crystal  space group  case  theory  remark  result
4H-SiC  P63mc  N on C's site next to interstitial N, 4H polytype, charge 0, Cs symmetry, local vibrational mode: the highest of 5, shared by the defect's N and N  r2SCAN meta-GGA  -  wave number within the harmonic approximation 1227 1/cm; harmonic frequency with ¹⁵N substituted for ¹⁴N at both N atoms of the defect 1186 1/cm
hydroxylated α-Al2O3(0001), with 5.1 terminal OH and 5.1 bridging OH per nm²  -  band of the bend of OH bonded to Al (mixed with the antisymmetric Al-O stretch of OH bonded to three Al; bend of OH bonded to three Al; 7 modes per cell), 1.4 nm² cell  GGA-PBEsol  such values missed their lab check in r2SCAN+rVV10  intensity-weighted mean harmonic frequency 671 1/cm